DFT results

At the r²SCAN+D3(BJ) level, trigonal HfVBr6 (#162) (spins parallel) shows a maximum atom-resolved spin moment of 2.454 Bohr magnetons.

According to r²SCAN+rVV10, TiVPtS6 (Cm) has a maximum atom-resolved spin moment of 1.192 Bohr magnetons.

According to HSE12s, monoclinic RbCr5S8 (#12) has a maximum atom-resolved spin moment of 3.141 Bohr magnetons.

At the HSE06 level, rhombohedral CdCr2GeO6 (#146) (on the lattice of CdCr2SnO6) shows a maximum atom-resolved spin moment of 2.701 Bohr magnetons.

At the MS-PBEl level, triclinic NiTa2Cl12 (#2) shows a maximum atom-resolved spin moment of 1.584 Bohr magnetons.

At the HSE06 level, MoAgCl6 (R-3) (-1% uniaxial strain along [1-100]) shows a maximum atom-resolved spin moment of 0.786 Bohr magnetons.

At the HSE06+D3(BJ) level, triclinic C10H2CuF12O4 (#2) shows a maximum atom-resolved spin moment of 0.718 Bohr magnetons.

According to r²SCAN, hexagonal MnSe (manganese selenide) (#194) (spins parallel) (remark: doubtful: it relaxed to a cell whose proportions differ from the given one's by over 8%) has a maximum atom-resolved spin moment of 4.517 Bohr magnetons.

According to HLE16, rhombohedral Ba3NiO4 (#167) (+1% biaxial strain in the (0001) plane) has a maximum atom-resolved spin moment of 1.239 Bohr magnetons.

At the r²SCAN level, hexagonal Y3CoGaS7 (#173) (spins alternating (0001) planes) shows a maximum atom-resolved spin moment of 1.882 Bohr magnetons and an energy relative to the ferromagnetically initialized state of 87.38 meV per Co atom.

According to LDA+U, trigonal RbCrSe2O8 (#147) has a maximum atom-resolved spin moment of 2.864 Bohr magnetons.

At the HSE06 level, H6VO3F3 (R3m) (at 6 GPa) shows a maximum atom-resolved spin moment of 1.524 Bohr magnetons.

At the PBEsol+SOC level, tetragonal Sn2CoN2 (#139) (remark: doubtful) shows a maximum atom-resolved spin moment of 1.336 Bohr magnetons.

According to PBEsol+U, CsCrSO6 (P312) (spins parallel) has a maximum atom-resolved spin moment of 1.130 Bohr magnetons.

At the PBEsol level, Mg2MnTeO6 (P1) (spins 120° spiral) shows a maximum atom-resolved spin moment of 4.343 Bohr magnetons and an energy relative to the ferromagnetically initialized state of -27.32 meV per Mn atom.

According to r²SCAN, rhombohedral BaSc2FeO6 (#148) has a maximum atom-resolved spin moment of 1.866 Bohr magnetons.

At the rev-vdW-DF2 level, monoclinic FeGaI6 (#8) shows a maximum atom-resolved spin moment of 3.475 Bohr magnetons.

At the HSE06 level, tetragonal Cu2CoGaSe4 (#121) shows a maximum atom-resolved spin moment of 2.352 Bohr magnetons.

According to MVS, hexagonal MnNiGe (#194) (spins parallel) has a maximum atom-resolved spin moment of 3.461 Bohr magnetons.

At the LDA+U level, KMnVF6 (P312) (-3% biaxial strain in the (0001) plane) shows a maximum atom-resolved spin moment of 4.539 Bohr magnetons.

According to PBEsol, hexagonal NaFeH3 (#194) (spins up-down-up-down) has a maximum atom-resolved spin moment of 0.000 Bohr magnetons.

According to HSE06, orthorhombic V2PdPtGe2 (#26) (remark: not the ground state) has a maximum atom-resolved spin moment of 2.058 Bohr magnetons.

At the r²SCAN level, CrGeF4 (C2/c) (at 3 GPa) (remark: doubtful: two programs disagree under PBEsol) shows a maximum atom-resolved spin moment of 3.274 Bohr magnetons.

According to HSE06, RaMoF6 (R-3m) (+1% biaxial strain in the (11-20) plane) has a maximum atom-resolved spin moment of 1.725 Bohr magnetons.